DFT results

o-RuScSi by r2SCAN (remark: not checked against measurements) -> Sc s-state weight in the summed PDOS at EF 1 %, PDOS_Sc-p(EF)/ΣPDOS(EF) 2 %, Sc d contribution to the projected density of states at the Fermi level 37 %, Ru s-state weight in the summed PDOS at EF 1 %, PDOS_Ru-p(EF)/ΣPDOS(EF) 3 %, Ru d contribution to the projected density of states at the Fermi level 33 %
ReAl6 [Cmcm, no. 63] by r2SCAN (remark: not checked against measurements) -> Al s-state weight in the summed PDOS at EF 14 %, PDOS_Al-p(EF)/ΣPDOS(EF) 55 %, Al d contribution to the projected density of states at the Fermi level 4 %, Re s-state weight in the summed PDOS at EF 1 %, PDOS_Re-p(EF)/ΣPDOS(EF) 1 %, Re d contribution to the projected density of states at the Fermi level 25 %
InPd [Pm-3m, no. 221] by r2SCAN (remark: not checked against measurements) -> Pd s-state weight in the summed PDOS at EF 5 %, PDOS_Pd-p(EF)/ΣPDOS(EF) 3 %, Pd d contribution to the projected density of states at the Fermi level 37 %, In s-state weight in the summed PDOS at EF 11 %, PDOS_In-p(EF)/ΣPDOS(EF) 43 %, In d contribution to the projected density of states at the Fermi level 1 %
D019 Ir3Mo by r2SCAN (remark: not checked against measurements) -> Mo s-state weight in the summed PDOS at EF 1 %, PDOS_Mo-p(EF)/ΣPDOS(EF) 1 %, Mo d contribution to the projected density of states at the Fermi level 29 %, Ir s-state weight in the summed PDOS at EF 2 %, PDOS_Ir-p(EF)/ΣPDOS(EF) 3 %, Ir d contribution to the projected density of states at the Fermi level 64 %
Ag5Sr [P6/mmm, no. 191] by r2SCAN (remark: not checked against measurements) -> Sr s-state weight in the summed PDOS at EF 8 %, PDOS_Sr-p(EF)/ΣPDOS(EF) 2 %, Sr d contribution to the projected density of states at the Fermi level 8 %, Ag s-state weight in the summed PDOS at EF 46 %, PDOS_Ag-p(EF)/ΣPDOS(EF) 23 %, Ag d contribution to the projected density of states at the Fermi level 12 %
Ni2LiSi [Fm-3m, no. 225] by r2SCAN (remark: not checked against measurements) -> Li s-state weight in the summed PDOS at EF 1 %, PDOS_Li-p(EF)/ΣPDOS(EF) 1 %, Ni s-state weight in the summed PDOS at EF 6 %, PDOS_Ni-p(EF)/ΣPDOS(EF) 3 %, Ni d contribution to the projected density of states at the Fermi level 67 %, Si s-state weight in the summed PDOS at EF 2 %
Co2ScSi2 [I4/mmm, no. 139] by r2SCAN (remark: not checked against measurements) -> Sc s-state weight in the summed PDOS at EF 1 %, PDOS_Sc-p(EF)/ΣPDOS(EF) 1 %, Sc d contribution to the projected density of states at the Fermi level 29 %, Co s-state weight in the summed PDOS at EF 1 %, PDOS_Co-p(EF)/ΣPDOS(EF) 3 %, Co d contribution to the projected density of states at the Fermi level 45 %
NiZnSb [F-43m] by r2SCAN (remark: not checked against measurements) -> Ni s-state weight in the summed PDOS at EF 2 %, PDOS_Ni-p(EF)/ΣPDOS(EF) 7 %, Ni d contribution to the projected density of states at the Fermi level 35 %, Zn s-state weight in the summed PDOS at EF 3 %, PDOS_Zn-p(EF)/ΣPDOS(EF) 6 %, Zn d contribution to the projected density of states at the Fermi level 1 %